With r²SCAN+rVV10, we obtain for a Mg interstitial defect in triclinic ordered GeSe0.75S0.25 [P-1] (alloy with an ordered atomic arrangement) a r_min(Mg–S), charge state q = +2 of 2.39 Å.